Simulation summary

According to r2SCAN meta-GGA, S on O's site in rhombohedral YOF [R-3m] has a nearest-neighbour distance d_NN of S (neighbour: Y), charge -4 of 2.52 Å and a distance of the S atom from the lattice site, charge -4 of 0.32 Å.